TaMoSe₄ [Cm, No. 8], two-dimensional (2D) nanosheet, 1 layer | BEEF-vdW | calculated electronic band gap: 0.23 eV
Li₂NbO₃(010) surface [C2/m, No. 12], 13.2 Å film | HSE | calculated electronic band gap: 1.82 eV